First-principles data

Compound & Symmetry & Case & Functional & Result \\
\hline
Ca-Mg-Pt compound Ca$_{2}$MgPt$_{2}$ & Immm & (1 0 1) facet, terminated by half a layer of Mg, with Ca beneath & r2SCAN & outer atoms move out from slab middle (Mg) -0.06 Å \\
titanium silicide (Ti$_{2}$Si) & I4/mcm & (1 0 0) facet, Ti-terminated, with Si beneath & r2SCAN & outer atoms move out from slab middle (Ti) -0.18 Å \\
silver scandium tin sulfide (AgScSnS$_{4}$) & Imma & (0 1 1) facet, terminated by half a layer of Sn, with Ag beneath & r2SCAN & outer atoms move out from slab middle (Sn) -0.05 Å \\
NaLuP2S6 & P-1 & (011) surface, ending in S over Na & r2SCAN & outer atoms move out from slab middle (S) -0.11 Å \\